First-principles data

We ran r2SCAN+rVV10 on the reaction Si-C + HBr → Si-Br + H-C of one molecule with one Si-C bond in hydrogenated amorphous silicon carbonitride (SiCN:H) with 39% H (modelled as Si36N22C28H54) (at one 1.89 Å bond picked as typical, with the attacked Si bonded to 3 N and 1 C, and the leaving C to 2 H and 2 Si at angles of 107°, 110° and 115° to the bond, in the product) (remark: the glass is a bond-switching model; the molecule splits at another bond first) and found that its Bader charge of the attacked Si is 2.95 e, its Bader charge of the leaving C is -0.68 e, its Bader charge of the molecule's Br is -0.66 e and its Bader charge of the transferred H is 0.00 e.
We ran r2SCAN+rVV10 on the reaction Si-O + NH3 → Si-NH2 + H-O of one molecule with one Si-O bond in porous methylated silica glass (SiCOH) containing two CH3 groups per three Si (modeled by Si27C18O45H54) (at one 1.63 Å bond picked for a low product, with the attacked Si bonded to 3 O and 1 C, and the leaving O to 2 Si at an angle of 138° to the bond, with the molecule beside it, before it reacts) (remark: the glass is a bond-switching model) and found that its Bader charge of the attacked Si is 3.16 e, its Bader charge of the leaving O is -1.64 e, its Bader charge of the molecule's N is -1.19 e and its Bader charge of the transferred H is 0.41 e.